Computed values

When Ga in bcc Mo at the Σ = 3 symmetric tilt boundary, GB plane (112), rotation axis [1$\bar{1}$0] (one solute atom per 0.73 nm²) is calculated with RPBE (remark: the same calculation in r2SCAN missed its lab check), the segregation energy from a substitutional site in bulk Mo (negative if bound) (most stable site) is -0.16 eV.